| Compound | Symmetry | System | Method | Remark | Result |
|---|---|---|---|---|---|
| CuAl | C2/m | Mg on the Cu site (Mg_Cu), 2a sublattice of Cu, cell setting with β = 125° | RPBE | not checked against measurements | formation energy relative to that of Mg's most stable site (extreme Cu-rich limit, where a native defect costs no energy) 1.21 eV; formation energy relative to that of Mg's most stable site (extreme Al-rich limit, where a native defect costs no energy) 0.41 eV; formation energy relative to that of Mg's most stable site (chemical potentials midway between their two extremes) 0.81 eV |
| RuAl | Pm-3m | Mg on the Ru site (Mg_Ru) | DFT (PBEsol) | not checked against measurements | formation energy relative to that of Mg's most stable site (extreme Ru-rich limit, where a native defect costs no energy) 1.07 eV; formation energy relative to that of Mg's most stable site (extreme Al-rich limit, where a native defect costs no energy) 0.00 eV; formation energy relative to that of Mg's most stable site (chemical potentials midway between their two extremes) 0.00 eV |
| Al3Nb | I4/mmm | Mg on the Al site (Mg_Al), Al(4d) site in the D0_22 phase | DFT (PBEsol) | not checked against measurements | formation energy relative to that of Mg's most stable site (extreme Al-rich limit, where a native defect costs no energy) 1.31 eV; formation energy relative to that of Mg's most stable site (extreme Nb-rich limit, where a native defect costs no energy) 0.16 eV; formation energy relative to that of Mg's most stable site (chemical potentials midway between their two extremes) 0.16 eV |
| CoSi2 | Fm-3m | Mg on the Si site (Mg_Si) | DFT (PBEsol) | not checked against measurements | formation energy relative to that of Mg's most stable site (extreme Co-rich limit, where a native defect costs no energy) 0.00 eV; formation energy relative to that of Mg's most stable site (extreme Si-rich limit, where a native defect costs no energy) 0.31 eV; formation energy relative to that of Mg's most stable site (chemical potentials midway between their two extremes) 0.10 eV |
| Al3Sc | Pm-3m | Mg on the Al site (Mg_Al) | RPBE | not checked against measurements | formation energy relative to that of Mg's most stable site (extreme Al-rich limit, where a native defect costs no energy) 0.64 eV; formation energy relative to that of Mg's most stable site (extreme Sc-rich limit, where a native defect costs no energy) 0.00 eV; formation energy relative to that of Mg's most stable site (chemical potentials midway between their two extremes) 0.00 eV |
| TiSi2 | Fddd | Mg on the Ti site (Mg_Ti), a < b < c | DFT (PBEsol) | not checked against measurements | formation energy relative to that of Mg's most stable site (extreme Ti-rich limit, where a native defect costs no energy) 2.21 eV; formation energy relative to that of Mg's most stable site (extreme Si-rich limit, where a native defect costs no energy) 0.00 eV; formation energy relative to that of Mg's most stable site (chemical potentials midway between their two extremes) 0.00 eV |
| Ru2Al3 | I4/mmm | Mg on the Ru site (Mg_Ru) | r2SCAN meta-GGA | not checked against measurements | formation energy relative to that of Mg's most stable site (extreme Ru-rich limit, where a native defect costs no energy) 2.63 eV; formation energy relative to that of Mg's most stable site (extreme Al-rich limit, where a native defect costs no energy) 0.00 eV; formation energy relative to that of Mg's most stable site (chemical potentials midway between their two extremes) 0.85 eV |
| CoSi | P2_13 | Mg on the Co site (Mg_Co) | r2SCAN meta-GGA | not checked against measurements; may not be converged with the cell's size | formation energy relative to that of Mg's most stable site (extreme Co-rich limit, where a native defect costs no energy) 2.85 eV; formation energy relative to that of Mg's most stable site (extreme Si-rich limit, where a native defect costs no energy) 0.00 eV; formation energy relative to that of Mg's most stable site (chemical potentials midway between their two extremes) 1.18 eV |
| NiSi | Pnma | Mg on the Ni site (Mg_Ni) | r2SCAN meta-GGA | not checked against measurements | formation energy relative to that of Mg's most stable site (extreme Ni-rich limit, where a native defect costs no energy) 3.58 eV; formation energy relative to that of Mg's most stable site (extreme Si-rich limit, where a native defect costs no energy) 0.00 eV; formation energy relative to that of Mg's most stable site (chemical potentials midway between their two extremes) 1.48 eV |
| Al3Zr | I4/mmm | Mg on the Zr site (Mg_Zr), ZrAl3 prototype, tI16 | RPBE | not checked against measurements | formation energy relative to that of Mg's most stable site (extreme Al-rich limit, where a native defect costs no energy) 0.00 eV; formation energy relative to that of Mg's most stable site (extreme Zr-rich limit, where a native defect costs no energy) 2.33 eV; formation energy relative to that of Mg's most stable site (chemical potentials midway between their two extremes) 0.70 eV |